Calculated properties

We ran CCSD(T)//ωB97X-D3(BJ) on the gas-phase dissociative ionization e⁻ + Se(OH)(OtBu) → Se(OH)⁺ + OtBu + 2 e⁻ (remark: not checked against measurements) and found that its thermochemical threshold energy at 0 K is 11.75 eV.
We ran HSE06 on a substitutional lanthanum impurity at the zirconium site in t-ZrO₂ (μ_i = μ_i(pure element) for every species) (remark: a hybrid suits this metal reservoir poorly; not checked against measurements) and found that its formation energy with Fermi level at valence band top (charge +1) is 1.49 eV.
We ran HISS on a pair made of a vacant gallium site and a substitutional tungsten impurity at the indium site in InGaZnO₄ (P2/m) (ordered-cation cell, In site, coordination number 6 (O), d_avg = 2.19 Å, M = 2 μB (q = +2), M = 1 μB (q = +1)) (remark: such values missed their lab check) and found that its relaxation energy (charge +2, from the geometry of charge +1) is 1.17 eV, its Huang Rhys factor (charge +2, from the geometry of charge +1) is 43, its effective phonon energy (charge +2, along the +2/+1 configuration coordinate) is 23 meV, its relaxation energy (charge +1, from the geometry of charge +2) is 1.44 eV, its Huang Rhys factor (charge +1, from the geometry of charge +2) is 44 and its effective phonon energy (charge +1, along the +2/+1 configuration coordinate) is 29 meV.
When an N vacancy near the interface of Al2SiO5 on GaN(0001) (6.2 Å into the GaN from interface 2, the N face, (000-1), of GaN against Al2SiO5, total charge +2, reaction: H in the N vacancy → the vacancy + H on a nearby anion) is calculated with HSE06 + transition-state theory with a kT/h prefactor (remark: one path at one site in one model; not checked against measurements), the log10 of the zero-point-corrected forward rate per second (at 125 °C) is -16.5 and the log10 of the zero-point-corrected forward rate per second (at 400 °C) is -4.2.
When an N atom (in C12H33N4Zr; bonded to 2 C and Zr; one of 3 alike) of reacted Zr(NEtMe)4 (turned into C12H33N4Zr (with H from the slab, on O)) on a-Al₂O₃ functionalized with OH at 7.2 groups/nm² (adsorbate coverage of 0.45 per nm²) is calculated with r2SCAN ΔSCF on r2SCAN+rVV10 geometries (remark: not checked against measurements; one small patch, and a learned potential made the glass; the surface is metastable, as it has a lower form; other products may be lower), the core-level N 1s binding-energy shift (relative to N bonded to 2 C and Zr in gaseous Zr(NEtMe)4) is 0.22 eV, the initial-state part of the N 1s shift (relative to N bonded to 2 C and Zr in gaseous Zr(NEtMe)4) is 0.83 eV and the final-state (screening) part of the N 1s shift (relative to N bonded to 2 C and Zr in gaseous Zr(NEtMe)4) is -0.61 eV.
We ran binary-encounter-Bethe (BEB) theory on G0W0 levels//ωB97X-D3(BJ) on gaseous PH2(OH) (name: hydroxyphosphine) (remark: not checked against measurements) and found that its electron-impact ionization rate coefficient (Maxwellian electrons, kT = 2 eV) is 1.7e-16 m³/s, its electron-impact ionization rate coefficient (Maxwellian electrons, kT = 3 eV) is 1.3e-15 m³/s, its electron-impact ionization rate coefficient (Maxwellian electrons, kT = 5 eV) is 8.6e-15 m³/s and its electron-impact ionization rate coefficient (Maxwellian electrons, kT = 10 eV) is 4.4e-14 m³/s.
We ran r²SCAN on Fe (Im-3m) (in shear on (110) along [001], other stresses relaxed) (remark: the same calculation in PBEsol missed its lab check; functionals differ widely for this metal; in PBEsol an instability sets in before the peak) and found that its ideal shear strength (first peak of the true stress) is 15.0 GPa.
We ran HSE06 (partly with r2SCAN force constants) + T-matrix and Boltzmann transport on a substitutional fluorine impurity at the phosphorus site in cubic BP (charge state -1, 1 unpaired electron, off-center F, free-carrier scattering neglected, defect concentration 1×10²⁰ cm⁻³) (remark: the same calculation in r2SCAN missed its lab check on dopants that give free carriers; leaves out scattering by the defect's spin or reorientation; from a small supercell, whose images affect the defect strongly) and found that its mean phonon-defect scattering rate from the force-constant change alone (1.5 THz) is 0.21 ns⁻¹, its mean phonon-defect scattering rate from the force-constant change alone (2 THz) is 0.72 ns⁻¹, its mean phonon-defect scattering rate from the force-constant change alone (3 THz) is 6.7 ns⁻¹, its mean phonon-defect scattering rate from the force-constant change alone (4 THz) is 240 ns⁻¹, its mean phonon-defect scattering rate from the force-constant change alone (6 THz) is 140 ns⁻¹ and its mean phonon-defect scattering rate from the force-constant change alone (8 THz) is 140 ns⁻¹.
We ran transition-state theory on HSE06//r2SCAN+rVV10 with r2SCAN+rVV10's prefactor on a single H adatom on monolayer WS2 (remark: the same calculation in r2SCAN+rVV10 missed its lab check on barriers) and found that its rate per path of hopping in the easiest direction (25 °C) is 8.1e+07 s⁻¹, its rate per path of hopping in the easiest direction (100 °C) is 9.8e+08 s⁻¹, its rate per path of hopping in the easiest direction (250 °C) is 1.8e+10 s⁻¹ and its rate per path of hopping in the easiest direction (400 °C) is 9.8e+10 s⁻¹.
When a substitutional bismuth impurity at the yttrium site in C-type Y₂O₃ (defect charge -1, S = 1/2, Y position (6 × O, d_avg = 2.28 Å), ~C3 point symmetry) is calculated with DD-PBE0 on HSE06 geometries (remark: this charge is never the stable one), the net spin on all the Bi atoms is 0.46 electrons, the net spin on all the O atoms is 0.44 electrons and the net spin on all the Y atoms is 0.10 electrons.
When MoS₂ (2H polytype, P63/mmc) containing 7.7×10²⁰ Os atoms per cm³ on 4.17% of its Mo lattice sites (bulk layered host, neutral dopants in periodic supercell geometry, lattice held at undoped r2SCAN+rVV10 values, site sym. mm2, w/o SOC) is calculated with LAK on r2SCAN+rVV10 geometries (remark: not checked against measurements; other states lie between the host-like edges), the theoretical change in the band gap on doping (between the host-like band edges) is 0.055 eV.
When a substitutional rhodium impurity at the gallium site in GaAlSb₂ (P4̄m2) (ordered alloy, chemical potentials referenced to the elemental phases) is calculated with HSE06 (remark: a hybrid suits this metal reservoir poorly; not checked against measurements), the formation energy with Fermi level at valence band top (charge -1) is 1.98 eV and the formation energy with Fermi level at valence band top (charge -2) is 3.02 eV.
When the band of the skeletal bend at N bonded to two C and two Mo (mixed with the rock of CH3 bonded to N; symmetric Mo-N stretch of N bonded to two C and two Mo; one mode per cell) at the reacting site before the step NMe2* → NMe* + CH3* (earlier: NMe2 is adsorbed alone) on clean (110) surface of molybdenum (1.1 nm² supercell) is calculated with GGA-PBEsol (remark: not checked against measurements), the infrared intensity (per cell, field normal to the surface) is 0.0 km/mol.
We ran HSE06 on r2SCAN geometries on Tl-doped Si₃Ge (P-4m2, 3.12% of Ge sites substituted, 3.8×10²⁰ cm⁻³) (ordered alloy supercell, periodic charge-neutral doping, pristine r2SCAN lattice constants, SOC not included) (remark: not checked against measurements) and found that its shift on doping of the lowest level into which the valence band edge splits is -0.348 eV, its spectral weight of the lowest level into which the valence band edge splits is 24 %, its shift on doping of the second-lowest level into which the valence band edge splits is 0.196 eV and its spectral weight of the second-lowest level into which the valence band edge splits is 75 %.
We ran HSE06 ΔSCF on r2SCAN geometries on an O atom (neighbours Ga at 1.83 Å (which has 4 O), Ga at 1.93 Å (5 O), In at 2.30 Å (5 O), In at 2.58 Å (7 O)) in a-InGaZnO (In:Ga:Zn = 2:1:2) (non-defective cell, melt-quench realization 5) (remark: not checked against measurements; a learned potential made the glass) and found that its core-level O 1s binding-energy shift (relative to its element's mean in the defect-free film) is 0.39 eV.
We ran LAK on r2SCAN geometries on a Ga atom (bonded to 5 O; 2.95 Å from the defect) at interstitial H (charge +1; as a hydroxyl; nearest metals Zn at 2.5 Å, In at 2.5 Å, In at 2.8 Å, In at 2.9 Å and Ga at 2.9 Å) in a-InGaZnO (In:Ga:Zn = 3:1:2) (remark: such values missed their lab check; a learned potential made the glass) and found that its quadrupole coupling C_Q of ⁷¹Ga is -8.1 MHz.
When interstitial H near the a-HfO₂/a-Al₂O₃ interface (site in a-Al₂O₃ at 1.1 Å from interface no. 1, bound to 1 O in the +1 state and to 1 Al plus 1 Hf in the -1 state) is calculated with HSE06 (remark: one site in one model; a metastable level; this method missed its lab check; includes rebonding), the vertical level above valence band of amorphous HfO2 (charge 0 to -1) is 4.53 eV, the relaxation energy after the vertical transition (charge 0 to -1) is 2.50 eV, the vertical level above valence band of amorphous HfO2 (charge -1 to 0) is 0.16 eV, the relaxation energy after the vertical transition (charge -1 to 0) is 1.87 eV and the mass-weighted displacement ΔQ between the charge states (0/-1) is 5.6 amu^½ Å.
When the reaction HCOOH* → COOH* + H* on Ir(111) precovered with 7.8 CO per nm² (1.03 nm² cell) is calculated with RPBE//rev-vdW-DF2 (remark: the layer rearranges into a higher form than its reference, and a lower one may exist; any barrier to entering the layer is left out; the saddle is mainly another motion than the bond's breaking), the energy of the transition state relative to the gas-phase reactant is 1.54 eV.
When [Hf(C₆H₅O₃)(OH)₅]²⁻ dissolved in water (octahedral, singlet, ligand bound by 1 phenolic O; ligand, in any protonation state: maltolate) is calculated with B3LYP-D4/C-PCM with no outer waters, the highest harmonic wavenumber is 3841 cm-1.
When an In atom (with a share of the trapped electrons; neighbours O at 2.11, 2.12, 2.15 and 2.35 Å; nearest metal In at 3.05 Å; 4.42 Å from the defect) at interstitial H (charge -1; as a hydroxyl; nearest metals In at 2.6 Å, In at 2.7 Å, In at 2.8 Å, In at 2.8 Å and In at 2.9 Å) in amorphous In2O3 is calculated with HSE06 ΔSCF on r2SCAN geometries (remark: not checked against measurements; a learned potential made the glass; metals trap two of the electrons, and in HSE06 such forms are almost never as stable as charge +1; includes a lasting rearrangement of the glass; without the cell's charged background, about 0.2 eV higher per unit of positive charge), the core-level In 3d binding-energy shift (relative to its element's mean in the defect-free film) is -0.07 eV.
We ran harmonic transition-state theory on RPBE//rev-vdW-DF2 on the reaction Ru(dmbd)(CO)3* → Ru(CH3C(CH2)C(CH2)CH2)(CO)3* + H* on Al-terminated RuAl(100) precovered with 22.3 Ru per nm² (1.61 nm² cell, dmbd: 2,3-dimethylbutadiene) (remark: the search may have missed a lower arrangement of the layer; may be too fast, as any rise to the separated fragments isn't counted) and found that its log10 of the reaction probability per collision from the gas (300 °C) is 0.0.
We ran HSE06 on a pair made of a substitutional yttrium impurity at the hafnium site and a substitutional lanthanum impurity at the hafnium site in hafnon (HfSiO₄) (charge 0, spin 1, about C1 symmetry, nucleus: O with 1 Si at 1.60 Å, 1 Y at 2.29 Å and 1 La at 2.38 Å, 5.39 Å from the atom with the most spin) (remark: the defect's images may have set the spin's place) and found that its net p spin on the atom (in its PAW sphere) is 0.317 electrons.
When an O atom (neighbours Ga at 1.91 Å (which has 3 O), Zn at 2.01 Å (4 O), Zn at 2.09 Å (4 O), Zn at 2.11 Å (4 O); 3.04 Å from the defect) at an O vacancy holding one H (charge 0; as H on metal; the missing O was bonded to 1 Ga and 2 Zn; nearest metals Ga at 1.6 Å, Zn at 1.9 Å, Zn at 1.9 Å, Zn at 2.9 Å and Ga at 3.2 Å) in amorphous GaZnO_x (Ga/Zn = 1/5) is calculated with LAK on r2SCAN geometries (remark: a learned potential made the glass; it may ionize in a larger cell; this form is never the stable one in HSE06), the net s spin on the atom (in its PAW sphere) is 0.006 electrons and the net p spin on the atom (in its PAW sphere) is 0.059 electrons.
We ran HSE06 + transition-state theory with r2SCAN prefactors on amorphous indium gallium zinc oxide (In:Ga:Zn = 3:2:1 in atomic ratio) with interstitial oxygen (mean value over the sites) (remark: a learned potential made the glass; not checked against measurements; it may sooner change its charge at most sites; a lower hop is often missed) and found that its log10 of the lowest-barrier hop's rate per second (charge 0, the O-O bond passes to another pair of O, at 100 °C) is -6.2, its log10 of the lowest-barrier hop's rate per second (charge 0, the O-O bond passes to another pair of O, at 250 °C) is -0.6 and its log10 of the lowest-barrier hop's rate per second (charge 0, the O-O bond passes to another pair of O, at 400 °C) is 2.4.
When Ni replacing Co at the coincident-site interface formed by Si-terminated CoSi₂(111) and β-Si₃N₄(0001) (interfacial solute density of one atom per 0.49 nm², 4:1 surface cells in coincidence at 0°, Si₃N₄ side strained by -1.2% and -1.2%) is calculated with r²SCAN (remark: not checked against measurements; an idealized interface, with no sites tried inside the Si3N4; depends on the coverage, as the cell is narrow), the segregation energy from a substitutional site in bulk CoSi2 (negative if bound) (most stable site) is -0.16 eV.
We ran r2SCAN+rVV10 on the reaction NH3 → NH2* + H* (dissociative adsorption) on bare Ni(111) (0.83 nm² cell) and found that its zero-point correction to the activation barrier (from the adsorbed state) is -0.18 eV, its zero-point correction to the transition-state energy (relative to the separated reactants) is -0.08 eV, its zero-point correction to the adsorption energy before reaction is 0.10 eV and its zero-point correction to the reaction energy (from the separated reactants to the product) is -0.04 eV.
When interstitial Fe in wurtzite GaN (P63mc) (net spin 5 μB at charge +3 and 4 μB at charge +2) is calculated with HISS (remark: such values missed their lab check), the vertical emission energy if radiative (electron capture at charge +3) is 3.31 eV and the vertical photoionization energy (hole release from charge +3) is 0.75 eV.
We ran r2SCAN on r2SCAN+rVV10 geometries on a surface Ru atom (bonded to 9 Ru, and to 2 C of the adsorbate; 0.1 Å above the adsorbate-free surface's top heavy atom; one of 2 alike) beside intact adsorbed (benzene)(1,3-cyclohexadiene)ruthenium on clean (0001) surface of ruthenium (adsorbate coverage of 0.99 per nm²) (remark: partly dissociated, with a bond stretched by over 18%) and found that its Bader charge of Ru (ground state) is 0.07 e and its Bader charge of Ru (with the core hole, counting its charge) is -0.23 e.
We ran DD-RSH-CAM on F on P's site in zinc-blende GaP (F-43m) (remark: a charge may not be stable) and found that its transition level above valence band (0/-2) is 2.03 eV and its transition level below conduction band (0/-2) is 0.29 eV.
We ran rev-vdW-DF2 on the H penetration TS at NiSi(010) (Ni/Si-terminated) (axes b < a < c, the most weakly bound atom of an adsorbed layer of 10.4 H atoms/nm² (6 per cell), with the others left on the surface, between its most stable site on the surface and that up to 2.15 Å deep) and found that its vibrational frequency of H in the fixed host (lower of two modes across the path) is 1367 cm⁻¹ and its vibrational frequency of H in the fixed host (higher of two modes across the path) is 1779 cm⁻¹.
When an N atom (bonded to 4 Ga at 1.87 to 1.98 Å; 2.0 Å from the defect's centre; 1.6 Å into the GaN from the interface at the Ga face (0001) of GaN) at a Ga dangling bond (backed by three N) (charge 0; spin moment 1 μB; 0.7 Å into the GaN from the interface at the Ga face (0001) of GaN) in a stack of SiO₂/GaN stack with interfaces on the polar GaN faces is calculated with PBEsol ΔSCF on HSE06 geometries (remark: atoms' shifts narrowly missed their lab check; one small model of the interface), the initial-state part of the N 1s shift (relative to the mean line inside the GaN without the defect) is -0.56 eV and the final-state (screening) part of the N 1s shift (relative to the mean line inside the GaN without the defect) is 0.03 eV.
When the reaction O-H* + Cu(hfac)2 → O-Cu(hfac)* + Hhfac (first ligand exchange) on hydroxylated monoclinic HfO₂(1̄11) with 2.3 terminal and 2.3 bridging OH/nm² (surface cell area 1.31 nm²) is calculated with r2SCAN+rVV10 (remark: a bond of the adsorbed molecule has already changed), the zero-point correction to the adsorption energy before reaction is -0.01 eV.